Calculated properties

tetragonal Pd3Sn in #139, H(i) (q = 0) defect, 32-atom supercell by HSE => near-Fermi-level density of states (DOS, window half-width ≈ 0.4 eV) 0.277 states/eV per atom
1T-niobium disulphide in #164, Ge(S) defect, 1-in-18 replacement by GFN1-xTB (tight binding) (remark: doubtful: this method may have relaxed the cell to another structure than the given one) => near-Fermi-level density of states (DOS, window half-width ≈ 0.4 eV) 0.902 states/eV per atom